Computed values

the reaction SiCl2I2* → SiCl2I* + I* on Si/Ti-terminated Ti5Si3(0001); harmonic transition-state theory on optB88-vdW//rev-vdW-DF2 (remark: the same calculation in rev-vdW-DF2 missed its lab check on barriers; the program warned about an electronic state; it probably has a faster way to split; a reactant or product has no intact minimum); log10 of the backward rate constant in s⁻¹ (300 °C, per site at unit coverages) -7.4
reaction Ru(C2H5)Cp(CO)2* → RuCp(CO)2* + C2H5* on Ru(10-15); harmonic transition-state theory on r2SCAN+rVV10//rev-vdW-DF2 (remark: the same calculation in rev-vdW-DF2 missed its lab check on barriers; an adsorbate's ring lies on the surface, and has nearly left its metal); log10 of the backward rate constant in s⁻¹ (300 °C, per site at unit coverages) -15.1
reaction HI* → H* + I* on Rh(111) precovered with 1.9 (MeCp) per nm², periodic surface cell of 1.57 square nanometres; harmonic transition-state theory on optB88-vdW//rev-vdW-DF2 (remark: the same calculation in rev-vdW-DF2 missed its lab check on clean surfaces' barriers; the saddle is mainly another motion than the bond's breaking); log10 of the backward rate constant in s⁻¹ (300 °C, per site at unit coverages) -4.2
reaction Pt(CH2)(CH3)(cod)* → Pt(CH3)(cod)* + CH2* on Pt(111), cod: 1,5-cyclooctadiene; harmonic transition-state theory on r2SCAN+rVV10//rev-vdW-DF2 (remark: the same calculation in rev-vdW-DF2 missed its lab check on barriers); log10 of the backward rate constant in s⁻¹ (300 °C, per site at unit coverages) 5.4
surface reaction Al(CH3)3Cl(ads) + NiCl(ads) → Al(CH3)2Cl(ads) + Ni(CH3)Cl(ads) on Ni(111); harmonic transition-state theory on r2SCAN+rVV10//rev-vdW-DF2 (remark: the same calculation in rev-vdW-DF2 missed its lab check on barriers; a bond is so stretched that an adsorbate may be little more than its pieces; a pose with a barely broken bond is lower; the path may rise further; the path may not begin at the reactant's pose; only an estimate, as no saddle converged); log10 of the backward rate constant in s⁻¹ (300 °C, per site at unit coverages) 8.6
Si3H8* dissociation to SiH3SiH2* and SiH3* on the Si-terminated TaSi2(10-12) surface at a precoverage of 7.9 Br nm⁻², periodic surface cell of 1.53 square nanometres; harmonic transition-state theory on RPBE//rev-vdW-DF2 (remark: the surface itself rearranges; an adsorbed state may be short-lived; the layer has a lower arrangement that the search missed; the layer rearranges into a higher form than its reference, and a lower one may exist; may include a further rebuilding of the surface; only an estimate, as no saddle converged); log10 of the backward rate constant in s⁻¹ (300 °C, per site at unit coverages) 3.0
reaction Hf(CH3O)(MeCp)2(CH3)* → Hf(cyclo[C(CH2)CHCHCHCH])(CH3O)(MeCp)(CH3)* + H* on Hf/N-terminated HfN(100); harmonic transition-state theory on optB88-vdW//rev-vdW-DF2 (remark: the same calculation in rev-vdW-DF2 missed its lab check on barriers; an adsorbate's ring lies on the surface, and has nearly left its metal); log10 of the backward rate constant in s⁻¹ (300 °C, per site at unit coverages) -7.3
the reaction Al(CH3CH(CH2)CH3)3Cl* + Cu* → Al(CH3CH(CH2)CH3)2Cl* + Cu(CH3CH(CH2)CH3)* on Al/Cu-terminated θ-CuAl2(101); harmonic transition-state theory on optB88-vdW//rev-vdW-DF2 (remark: the same calculation in rev-vdW-DF2 missed its lab check on barriers; a bond is so stretched that an adsorbate may be little more than its pieces; only an estimate, as no saddle converged); log10 of the backward rate constant in s⁻¹ (300 °C, per site at unit coverages) 3.4